Calculated properties

We ran RPBE on the point defect V_{B}⁰ in AlB2-type TiB2 (24-atom simulation cell) and found that its density of states within about 0.4 eV of the Fermi level is 0.269 states/eV per atom.

We ran GGA-PBEsol on the point defect Au_{Pt} in PtRhW6 (P4/mmm) (on 1 of 4 sublattice sites) and found that its density of states within about 0.4 eV of the Fermi level is 0.830 states/eV per atom.